Computed values

At the DFT-r2SCAN level, orthorhombic Sr₂PtZn (space group Amm2) shows a states at the Fermi level per eV per atom of its element (Sr 4d) of 0.57, a states at the Fermi level per eV per atom of its element (Pt 5d) of 0.13 and a states at the Fermi level per eV per atom of its element (Zn 3d) of 0.007.

At the DFT-r2SCAN level, NaHg2 (space group P6/mmm) shows a states at the Fermi level per eV per atom of its element (Hg 5d) of 0.006.